Task: estimate the r2SCAN meta-GGA result for Fe3Ge (Fm-3m).
Answer: 3d-projected electron count per Fe site in the occupied bands 6.8, occupied Fe 3d band center relative to the Fermi level -2.55 eV, 4s-projected electron count per Ge site in the occupied bands 1.4, occupied Ge 4s band center relative to the Fermi level -10.19 eV, 4p-projected electron count per Ge site in the occupied bands 3.3 and occupied Ge 4p band center relative to the Fermi level -4.70 eV

Task: estimate the r2SCAN+rVV10 result for Sr₄MnAs₄ (P4₂/nmc, No. 137).
Answer: 3d-projected electron count per Mn site in the occupied bands 5.6, occupied Mn 3d band center relative to the Fermi level -2.84 eV, 4s-projected electron count per As site in the occupied bands 1.8, occupied As 4s band center relative to the Fermi level -9.78 eV, 4p-projected electron count per As site in the occupied bands 4.6 and occupied As 4p band center relative to the Fermi level -1.55 eV

Q: What does r2SCAN meta-GGA give for Hf₂NbZn (P4/mmm, No. 123)?
A: The 5d-projected electron count per Hf site in the occupied bands is 3.2, the occupied Hf 5d band center relative to the Fermi level is -1.56 eV, the 4d-projected electron count per Nb site in the occupied bands is 4.5, the occupied Nb 4d band center relative to the Fermi level is -1.38 eV, the 3d-projected electron count per Zn site in the occupied bands is 9.9 and the occupied Zn 3d band center relative to the Fermi level is -7.18 eV.

Task: estimate the r2SCAN meta-GGA result for Sr₂Mg₂Ga (C2/c, No. 15).
Answer: 4s-projected electron count per Ga site in the occupied bands 1.7, occupied Ga 4s band center relative to the Fermi level -5.86 eV, 4p-projected electron count per Ga site in the occupied bands 3.7 and occupied Ga 4p band center relative to the Fermi level -1.52 eV

Q: What does r2SCAN meta-GGA give for MgTi₂Rh₅B₂ (P4/mbm, No. 127)?
A: The 3d-projected electron count per Ti site in the occupied bands is 2.7, the occupied Ti 3d band center relative to the Fermi level is -2.41 eV, the 4d-projected electron count per Rh site in the occupied bands is 8.3, the occupied Rh 4d band center relative to the Fermi level is -3.45 eV, the 2p-projected electron count per B site in the occupied bands is 2.5 and the occupied B 2p band center relative to the Fermi level is -4.90 eV.

Q: What does r2SCAN meta-GGA give for Pu₄C₂Cl₅ (Immm, No. 71)?
A: The 6d-projected electron count per Pu site in the occupied bands is 1.6, the occupied Pu 6d band center relative to the Fermi level is -4.27 eV, the 5f-projected electron count per Pu site in the occupied bands is 5.4, the occupied Pu 5f band center relative to the Fermi level is -1.13 eV, the 2p-projected electron count per C site in the occupied bands is 3.0 and the occupied C 2p band center relative to the Fermi level is -4.02 eV.

Q: What does r2SCAN meta-GGA give for PdRh₅Te₈ (F4̄3m, No. 216)?
A: The 5p-projected electron count per Te site in the occupied bands is 4.0 and the occupied Te 5p band center relative to the Fermi level is -3.57 eV.

Q: What does r2SCAN+rVV10 give for C₁₂H₁₄Br₂CdN₂ (P2₁/c, No. 14)?
A: The 2p-projected electron count per C site in the occupied bands is 2.9, the occupied C 2p band center relative to the valence band maximum is -4.85 eV, the 4p-projected electron count per Br site in the occupied bands is 5.7 and the occupied Br 4p band center relative to the valence band maximum is -1.11 eV.

Q: What does r2SCAN meta-GGA give for Sc₂FeIr₅B₂ (P4/mbm, No. 127)?
A: The 3d-projected electron count per Sc site in the occupied bands is 1.9, the occupied Sc 3d band center relative to the Fermi level is -3.18 eV, the 3d-projected electron count per Fe site in the occupied bands is 6.4, the occupied Fe 3d band center relative to the Fermi level is -3.94 eV, the 5d-projected electron count per Ir site in the occupied bands is 7.9 and the occupied Ir 5d band center relative to the Fermi level is -3.69 eV.

Task: estimate the r2SCAN+rVV10 result for Sr₂P₂Se₆ (P2₁/c, No. 14).
Answer: 3p-projected electron count per P site in the occupied bands 3.0, 4p-projected electron count per Se site in the occupied bands 4.7 and occupied Se 4p band center relative to the valence band maximum -1.88 eV

Q: What does r2SCAN meta-GGA give for Cu₃VSeS₃ (R3m, No. 160)?
A: The 3d-projected electron count per Cu site in the occupied bands is 9.6, the occupied Cu 3d band center relative to the valence band maximum is -2.54 eV, the 3d-projected electron count per V site in the occupied bands is 3.9, the occupied V 3d band center relative to the valence band maximum is -2.96 eV, the 4p-projected electron count per Se site in the occupied bands is 4.6 and the occupied Se 4p band center relative to the valence band maximum is -3.31 eV.

Task: estimate the r2SCAN meta-GGA result for ScCoPdZn (F4̄3m, No. 216).
Answer: 3d-projected electron count per Sc site in the occupied bands 2.0, occupied Sc 3d band center relative to the Fermi level -2.20 eV, 3d-projected electron count per Co site in the occupied bands 7.9, occupied Co 3d band center relative to the Fermi level -1.67 eV, 4d-projected electron count per Pd site in the occupied bands 9.3 and occupied Pd 4d band center relative to the Fermi level -3.56 eV

Q: What does r2SCAN meta-GGA give for YNiAl (P6̄2m, No. 189)?
A: The 4d-projected electron count per Y site in the occupied bands is 2.2, the occupied Y 4d band center relative to the Fermi level is -2.20 eV, the 3d-projected electron count per Ni site in the occupied bands is 8.9, the occupied Ni 3d band center relative to the Fermi level is -1.91 eV, the 3p-projected electron count per Al site in the occupied bands is 2.3 and the occupied Al 3p band center relative to the Fermi level is -2.60 eV.

Q: What does r2SCAN meta-GGA give for Mg₄SiS₆ (Cc, No. 9)?
A: The 3p-projected electron count per Si site in the occupied bands is 2.3, the 3p-projected electron count per S site in the occupied bands is 5.2 and the occupied S 3p band center relative to the valence band maximum is -1.97 eV.

Task: estimate the r2SCAN+U result for Fe₃Nb(PO₄)₆ (R3, No. 146).
Answer: 3d-projected electron count per Fe site in the occupied bands 5.6, occupied Fe 3d band center relative to the Fermi level -5.66 eV, 4d-projected electron count per Nb site in the occupied bands 2.5, occupied Nb 4d band center relative to the Fermi level -4.64 eV, 3p-projected electron count per P site in the occupied bands 1.0 and occupied P 3p band center relative to the Fermi level -4.99 eV

Q: What does r2SCAN+rVV10 give for Ba₂BiTe₄ (C2/m, No. 12)?
A: The 5p-projected electron count per Ba site in the occupied bands is 6.0, the occupied Ba 5p band center relative to the Fermi level is -13.23 eV, the 6s-projected electron count per Bi site in the occupied bands is 1.9, the occupied Bi 6s band center relative to the Fermi level is -10.76 eV, the 6p-projected electron count per Bi site in the occupied bands is 2.7 and the 5s-projected electron count per Te site in the occupied bands is 1.9.

Q: What does r2SCAN meta-GGA give for Ca₂IrZn (Amm2, No. 38)?
A: The 5d-projected electron count per Ir site in the occupied bands is 8.8, the occupied Ir 5d band center relative to the Fermi level is -1.89 eV, the 3d-projected electron count per Zn site in the occupied bands is 10 and the occupied Zn 3d band center relative to the Fermi level is -7.40 eV.

Q: What does r2SCAN meta-GGA give for AcBrF2 (Cmcm)?
A: The 6d-projected electron count per Ac site in the occupied bands is 0.9, the occupied Ac 6d band center relative to the valence band maximum is -3.45 eV, the 5f-projected electron count per Ac site in the occupied bands is 0.4, the occupied Ac 5f band center relative to the valence band maximum is -3.07 eV, the 4p-projected electron count per Br site in the occupied bands is 5.3 and the occupied Br 4p band center relative to the valence band maximum is -1.06 eV.

Q: What does r2SCAN+rVV10 give for RaSeF (C2/m)?
A: The 4p-projected electron count per Se site in the occupied bands is 4.8, the occupied Se 4p band center relative to the valence band maximum is -1.88 eV, the 2p-projected electron count per F site in the occupied bands is 5.8 and the occupied F 2p band center relative to the valence band maximum is -4.48 eV.

Q: What does r2SCAN+U give for RbInUCl₆ (P3̄1c, No. 163)?
A: The 4p-projected electron count per Rb site in the occupied bands is 6.0, the occupied Rb 4p band center relative to the valence band maximum is -10.04 eV, the 5s-projected electron count per In site in the occupied bands is 2.0, the occupied In 5s band center relative to the valence band maximum is -1.90 eV, the 5p-projected electron count per In site in the occupied bands is 0.7 and the 6d-projected electron count per U site in the occupied bands is 2.1.

Task: estimate the r2SCAN meta-GGA result for K₃Na₂LiTeO₆ (Cc, No. 9).
Answer: 3p-projected electron count per K site in the occupied bands 6.0, occupied K 3p band center relative to the valence band maximum -12.57 eV, 5s-projected electron count per Te site in the occupied bands 0.7, occupied Te 5s band center relative to the valence band maximum -8.48 eV, 5p-projected electron count per Te site in the occupied bands 1.3 and occupied Te 5p band center relative to the valence band maximum -4.42 eV

Task: estimate the r2SCAN meta-GGA result for Mn2Pd9Sb (P4/mmm).
Answer: 3d-projected electron count per Mn site in the occupied bands 5.4, occupied Mn 3d band center relative to the Fermi level -2.94 eV, 4d-projected electron count per Pd site in the occupied bands 9.4, occupied Pd 4d band center relative to the Fermi level -2.73 eV, 5s-projected electron count per Sb site in the occupied bands 1.6 and occupied Sb 5s band center relative to the Fermi level -9.85 eV

Q: What does r2SCAN meta-GGA give for CrFeZn2 (P4mm)?
A: The 3d-projected electron count per Cr site in the occupied bands is 5.2, the occupied Cr 3d band center relative to the Fermi level is -2.17 eV, the 3d-projected electron count per Fe site in the occupied bands is 6.8, the occupied Fe 3d band center relative to the Fermi level is -2.72 eV, the 3d-projected electron count per Zn site in the occupied bands is 10 and the occupied Zn 3d band center relative to the Fermi level is -7.81 eV.

Q: What does r2SCAN meta-GGA give for ScCoIrAl (F4̄3m, No. 216)?
A: The 3p-projected electron count per Al site in the occupied bands is 2.4 and the occupied Al 3p band center relative to the Fermi level is -3.74 eV.